Computed values

r2SCAN+rVV10 gives the band of the C-C stretch of CH bonded to two C and Mo (mixed with the bend of CH bonded to two C and Mo; bend of CH bonded to two C and two Mo; the 2nd highest in wavenumber of 3 such; 2 modes per cell) at the reacting site after the step aniline → NHPh* + H* (aniline dissociates at a bond to H) on clean Mo(110) (1.1 nm² cell) (remark: such values missed their lab check in r2SCAN+rVV10; the product may have lower forms) a harmonic vibrational frequency of the band's lowest mode of 1329 1/cm and a harmonic wavenumber of the highest mode in the band of 1350 1/cm. r2SCAN molecular dynamics gives the recoil ejection of SiCl from the surface of rearranged form of amorphous Si3N4 with NH2 and NH, then modified (added HCl: 0.9 per nm²) (kick along the outward normal to the group SiCl as a whole, which has 3 Si-N bonds to the surface and whose Si lies 2.31 Å below the highest atom, 1.16 nm² cell at 0 K, one trajectory after a recoil of 31.97 eV, the departing fragment being the kicked atoms with any ligands that hung on them, less any that have broken away) (remark: a learned potential made the glass) a m_sph of the departing fragment at t = 44.96 fs of 0.07 Bohr magnetons and a m_sph of the departing fragment at t = 52.57 fs of 0.08 Bohr magnetons. PBEsol ΔSCF on r2SCAN+rVV10 geometries predicts that a surface Al atom (bonded to 3 N, and to C of the adsorbate; 1.9 Å below the adsorbate-free surface's top heavy atom) beside intact adsorbed SiMe3(NMe2) on AlN(0001) slab with three F adatoms per four first-layer Al atoms (coverage 1.00 per nm²) (remark: its lab check passed, but had no case like this; the slab has an unscreened polarization field; the slab's own field lowers the top's lines by roughly 0.55 eV against the substrate's; a bond of the surface opens) has a ΔBE(Al 2p3/2) vs. the substrate peak of 0.28 eV. DD-r2SCAN predicts that phosphorus at the silicon position adjacent to a vacancy on the silicon sublattice in quartz (SiO2) in P3221 (net spin 0 μB at charge -1 and 1 μB at charge -2) (remark: one charge is never the lowest (negative U)) has a (2−/1−) thermodynamic transition level above the valence band edge of 6.86 eV and a (2−/1−) thermodynamic transition level below the conduction band edge of 3.72 eV. r2SCAN+rVV10//rev-vdW-DF2 predicts that the MoF5* + Si* → MoF4* + SiF* step on Si-terminated Mo3Si(110) bearing a Si precoverage of 8.9 atoms per nm² (1.35 nm² cell) (remark: the same calculation in rev-vdW-DF2 missed its lab check on clean surfaces' barriers; the clean surface's value is doubtful; only an estimate, as no saddle converged) has a TS energy shift, covered minus clean surface, gas-referenced of 0.66 eV. HSE06-D3(BJ)//r2SCAN+rVV10 gives the etch step (*N)(*O)2Si(NH2) + HF(g) → (*O)2SiF(NH2) + *NH (HF breaking the Si-N back bond, with a neighbouring group of the surface as the proton's relay) on NH2/OH/NH-terminated a-Si2N2O (1.7, 3.4 and 3.4 groups/nm², respectively) (at the Si that starts bonded to O at 1.63, O at 1.64, N at 1.71 and N at 1.72 Å, whose 1.72 Å bond breaks, 1.18 nm² cell) (remark: its edge-sharing tetrahedra may be unusually reactive; one patch of a glass that a learned potential made; one site of one small amorphous model; the surface is metastable, as it has a lower form) a theoretical bandgap of the thin slab with surface states in the adsorbed-product configuration of 5.09 eV. PBEsol + non-self-consistent spin-orbit coupling on rescaled r2SCAN geometries predicts that an unsupported (001) film with a thickness of 0.57 nm, made of TaP in I41md (4 atomic layers, unlike faces with the top one Ta-terminated, with 9 N atoms/nm² adsorbed in an ordered layer on the top face, 300 K, current along the less conductive in-plane <100> axis) (remark: not checked against measurements) has a ballistic conductance per width G/W at -0.2 eV relative to the Fermi level of 4.71 G₀/nm, a ballistic conductance per width G/W at -0.1 eV relative to the Fermi level of 5.74 G₀/nm, a ballistic conductance per width G/W at +0.1 eV relative to the Fermi level of 4.26 G₀/nm and a ballistic conductance per width G/W at +0.2 eV relative to the Fermi level of 3.56 G₀/nm. r2SCAN meta-GGA predicts that oxygen at an interstitial site in NiSi in Pnma (having pushed one Ni off its site) (remark: another form may be the real one; another form has nearly the same energy) has an off-site displacement of O relative to the nearest Ni site of the defect-free lattice of 1.17 angstrom. HSE06 hybrid DFT gives O_i point defect near the interface of a-HfO2 on a-In2O3 (1.1 Å into the amorphous In2O3 from interface 2, bonded to 2 In + 1 O at charge +2, bonded to 1 Hf + 3 In at charge -2) (remark: one site in one model; one charge is only metastable; the glass itself may hold the carrier; includes a wider rearrangement of the stack; the defect moves or rebonds away from this site; not converged with the cell's size; this method missed its lab check; includes rebonding) a 1D configuration coordinate offset ΔQ, charge states 0/-1 of 11.0 amu^½ Å. PBEsol (partly with r2SCAN force constants) + T-matrix gives oxygen at an interstitial site in cubic GaAs (charge -2) (remark: not checked against measurements; the defect's scattering is probably a little low; a charged defect's resonance can depend on the cell's size) a f_res,min from the phonon scattering phase shifts, sharp or broad resonance of 2.4 THz. r2SCAN meta-GGA gives an isolated [100] nanowire with a diameter of 1.02 nm, made of HfN in Fm-3m (32 atoms per repeat, as Hf16N16) (remark: not checked against measurements) an energy ΔE above the bulk crystalline phase (T = 0 K) of 0.594 eV atom⁻¹ and an excess energy per unit nominal surface area at 0 K of 2.11 J/m². r2SCAN+rVV10 predicts that antipolar orthorhombic (Pbca) Hf0.5Zr0.5O2 with N on 1.56% of the anion sites and F on 1.56% of the anion sites (stress-free, one quasi-random Hf16Zr16O62NF cell) has an average Bader charge of Hf of 2.73 e, an average Bader charge of Zr of 2.68 e, an average Bader charge of O of -1.36 e, an average Bader charge of F of -0.82 e and an average Bader charge of N of -1.69 e. PBEsol at r2SCAN's lattice predicts that a boron interstitial in cubic BN (charge +1, D2d symmetry, local vibrational mode: the highest of 2, mainly a stretch of B-B) has a harmonic frequency ω of 1674 1/cm. r2SCAN on HSE06 geometries predicts that scandium at the zirconium position in m-ZrO2 (charge +1, spin 1, about C1 symmetry, nucleus: O with 3 Zr at 2.05 to 2.22 Å, 4.08 Å from the atom with the most spin) (remark: a lower, rearranged state exists) has a ¹⁷O quadrupolar coupling constant CQ of -2.19 MHz and an atomic spin population (Voronoi partitioning) of 0.117 electrons. DD-r2SCAN + one-dimensional multiphonon theory with HSE06 coupling gives N on Ge's site next to Sn on Ge's site in diamond-cubic Ge in Fd-3m (net spin 0 μB at charge +1 and 1 μB at charge 0) (remark: depends on the cell's size; other routes probably dominate; such values missed their lab check badly, and real capture can be far faster) a direct nonradiative multiphonon hole capture cross section at T = 300 K, initial charge state 0 of 1.1e-23 cm². HSE06 band edges on the r2SCAN+rVV10 line-up predicts that the short-circuited Ru/wz-Al0.67Sc0.33N/Ru heterostructure with all layers (0001)-oriented (8 cation planes thick, ordered alloy with zigzag chains of the rarer cation, hcp Ru strained to fit the film, abrupt single-domain model, with 1/3 N added for each outermost cation at its top interface, polarized toward the top interface) (remark: this method missed its lab check) has an electron injection barrier at the electrode from which the polarization points away of 1.74 eV, an n-type SBH (polarization into the interface) of 2.23 eV, a hole injection barrier at the electrode from which the polarization points away of 2.50 eV and a hole barrier Φh at the interface with positive bound polarization charge of 2.01 eV. r2SCAN ΔSCF predicts that an O atom (neighbours Zn at 1.86 Å (which has 4 O), Zn at 1.92 Å (4 O), In at 1.99 Å (4 O); 2.61 Å from the defect) at interstitial H (charge -1; as H on metal; nearest metals Zn at 1.7 Å, Zn at 1.8 Å, In at 3.0 Å, Ga at 3.0 Å and In at 3.2 Å) in amorphous In-Ga-Zn oxide (In:Ga:Zn = 2:1:2) (remark: not checked against measurements; a learned potential made the glass; usually not the lowest form at this charge; without the cell's charged background, about 0.2 eV higher per unit of positive charge) has an O 1s core-level binding energy shift relative to the O average in the defect-free film of -0.10 eV. HSE06 on r2SCAN+rVV10 geometries predicts that zincblende Al0.67Sc0.33N with 8.33% of the cations replaced by Ti and 8.33% of the anions by C (stress-free, one quasi-random Al28Sc16Ti4C4N44 cell) (remark: not checked against measurements) has an energy difference from the wurtzite phase, E − E_wurtzite of 131.6 meV per formula unit. PBEsol on r2SCAN geometries predicts that zinc diffusion via vacancies in PtAl2 in Fm-3m (on Al's site, paired with a vacancy of Al) (remark: not checked against measurements) has an Eb(solute–vacancy), with Eb > 0 for attraction of 0.00 eV. G0W0@ωB97X-D3(BJ)//ωB97X-D3(BJ) gives gaseous CoCl2(tmeda) (name: dichloro(tetramethylethylenediamine)cobalt) (remark: not checked against measurements) an electron binding energy of occupied level 37, numbered downward from the highest with degenerate levels taken together of 20.1 eV, an electron binding energy of occupied level 38, numbered downward from the highest with degenerate levels taken together of 21.2 eV, an electron binding energy of occupied level 39, numbered downward from the highest with degenerate levels taken together of 22.6 eV, an electron binding energy of occupied level 40, numbered downward from the highest with degenerate levels taken together of 22.6 eV, an electron binding energy of occupied level 41, numbered downward from the highest with degenerate levels taken together of 22.7 eV and an electron binding energy of occupied level 42, numbered downward from the highest with degenerate levels taken together of 22.8 eV. DFT (PBEsol) gives Y on Ga's site next to a vacancy of Ga in zinc-blende GaP in F-43m (in the lowest form on its migration path) (remark: not checked against measurements) a minimum principal component of the elastic dipole tensor, charge state -3, Fermi level at the valence band maximum (positive for expansion) of -9.3 eV, an elastic dipole tensor, middle principal component, q = -3, EF at VBM, positive if the defect expands the lattice of 0.7 eV and an elastic dipole tensor, max. principal value (q = -3, EF at VBM, > 0 for expansion) of 1.6 eV. LAK on r2SCAN geometries predicts that an O atom (bonded to 2 Ga and 2 Zn at 1.91 to 2.13 Å) in amorphous In-Ga-Zn oxide (In:Ga:Zn = 2:3:1) (defect-free, quenched sample 8) (remark: such values missed their lab check; a learned potential made the glass) has a C_Q(¹⁷O) of 3.51 MHz. r2SCAN meta-GGA gives an O atom (bonded to 3 In and 1 Ga; 3.54 Å from the defect) at interstitial H (charge +1; as a hydroxyl; nearest metals In at 2.3 Å, In at 2.6 Å, In at 2.7 Å, In at 2.7 Å and Ga at 3.0 Å) in amorphous In-Ga-O with In:Ga = 2:1 (remark: not checked against measurements; a learned potential made the glass; without the cell's charged background, about 0.2 eV higher per unit of positive charge; with the core hole its sign may differ) an O 1s XPS binding energy shift (initial-state approximation) referenced to the mean of all O sites in the defect-free film of 0.29 eV and an O 1s binding energy shift in the initial-state approximation, relative to the same atom without the defect of 0.08 eV. r2SCAN+rVV10 predicts that rock-salt Al0.75Sc0.25N co-doped with 8.33 at.% Zn and 8.33 at.% Hf (cation basis) (stress-free, one quasi-random Al28Sc12Hf4Zn4N48 cell) (remark: not checked against measurements) has an a-axis lattice constant of 4.244 angstrom. r2SCAN meta-GGA gives the 10 O atoms (those within 4 Å of the defect) at an O vacancy (charge 0; the missing O was bonded to 1 In, 1 Ga and 1 Zn; nearest metals Ga at 1.7 Å, In at 1.8 Å, Zn at 1.9 Å, Ga at 3.7 Å and In at 4.0 Å) in amorphous In-Ga-Zn oxide (In:Ga:Zn = 1:2:1) (remark: not checked against measurements; a learned potential made the glass) an average O 1s XPS binding-energy shift (initial-state approximation, referenced to the same atoms without the defect) of 0.02 eV. optB88-vdW//rev-vdW-DF2 gives the reaction Ru(chd)(CO)3* → Ru(cyclo[CH2CHCHCHCHCH])(CO)3* + H* on Ru(10-15) precovered with 11.8 H per nm² (1.69 nm² cell, chd: 1,3-cyclohexadiene) (remark: the same calculation in rev-vdW-DF2 missed its lab check on clean surfaces' barriers; an adsorbed state may be short-lived) a barrier height from the adsorbed reactant to the transition state of 0.68 eV. binary-encounter-Bethe (BEB) theory on Hartree-Fock orbitals with an ωB97M-V threshold gives gaseous Ni(CO)3(py) (name: tricarbonyl(pyridine)nickel) (remark: not checked against measurements; its ionization threshold is unsure) a Maxwellian electron-impact ionization rate coefficient at Te = 2 eV of 9.2e-16 m³/s and a Maxwellian electron-impact ionization rate coefficient at Te = 3 eV of 5e-15 m³/s. r2SCAN molecular dynamics predicts that one impact of a neutral 25 eV F atom on adsorbate-free buckled-dimer Si(100)-p(2×2) surface (incident along the normal, aimed at a point 0.1 Å from the highest Si atom, on a line that passes 0.10 Å from Si at the top and 1.82 Å from Si 1.4 Å below the top, slab at 0 K, at the moment of the greatest force on the projectile) (remark: the pseudopotentials make the closest collision's repulsion too low; the slab is thin for this impact; one trajectory, not a mean) has a depth of the incident particle beneath the highest host atom (negative when above) of -0.94 angstrom. rev-vdW-DF2 predicts that SiCl adsorbed on Si-terminated NiSi2(111) precovered with 15.6 Si per nm² (1.15 nm² cell) (remark: the surface itself rearranges) has a nearest-neighbor distance from adsorbate Si to surface Si of 2.40 angstrom and a silicon–chlorine bond length in the adsorbate of 2.08 angstrom. PBE0-D3(BJ) on r2SCAN+rVV10 geometries gives the reaction In-O + HF → In-F + H-O of one molecule with one In-O bond in amorphous InGaZnO4 (at one 2.26 Å bond picked as typical, with the attacked In bonded to 6 O, and the leaving O to 2 Zn and 2 In at angles of 90°, 99° and 132° to the bond) (remark: a learned potential made the glass) a theoretical supercell bandgap at the Γ point prior to insertion of the molecule of 3.42 eV. LAK on r2SCAN geometries gives an O atom (bonded to 3 Ga; 2.96 Å from the defect) at interstitial H (charge -1; as H on metal; nearest metals Ga at 1.5 Å, Ga at 2.7 Å, Ga at 2.8 Å, Ga at 3.2 Å and Zn at 3.4 Å) in amorphous Ga-Zn-O with Ga:Zn = 5:1 (remark: such values missed their lab check; a learned potential made the glass; usually not the lowest form at this charge) a C_Q(¹⁷O) of 5.99 MHz. PBE0-D3(BJ)//ωB97X-D3(BJ) predicts that the reactant complex of the gas-phase ligand exchange MoCp2Cl2 + Al(CH3)3 → Mo(CH3)Cp2Cl + Al(CH3)2Cl (singlet) (remark: not checked against measurements; spin-contaminated) has a 298 K enthalpy referenced to the isolated reactants of -87.1 kJ/mol.